With DFT (r2SCAN), we obtain for Ti substituting for Co at the Σ11 (113)[1-10] symmetric tilt grain boundary in fluorite CoSi2 (substituting on the most compressed Co site, one solute atom per 0.94 nm²) (remark: not checked against measurements; the solute relaxes over 1 Å off that site) a solute segregation energy, referenced to a substitutional site in bulk CoSi2 (negative values favour segregation) of 0.32 eV.